First-principles data

[PBEsol] Sc5Si4 (Pnma): incompressibility = 98 GPa
[r2SCAN] Sm2ErSi2 (P4/mbm): incompressibility = 79 GPa
[r2SCAN] Mg2Zn (Fm-3m): incompressibility = 42 GPa
[r2SCAN] triclinic RhCu8Ag16P7Se32 (P1): incompressibility = 40 GPa
[r2SCAN] Fe3Al8 (C2/c): incompressibility = 114 GPa
[r²SCAN+rVV10] rhombohedral Ag3YTe3 (R-3): incompressibility = 43 GPa
[r2SCAN] orthorhombic rubidium oxalate (Rb2C2O4) (Pbam): incompressibility = 32 GPa
[r2SCAN] tetragonal ZnSrF4 (I41/a): incompressibility = 66 GPa